Computed values

We ran DFT-r2SCAN on tetragonal Y2PdN2 (No. 139) and found that its volume is 15.1 Å³ per atom.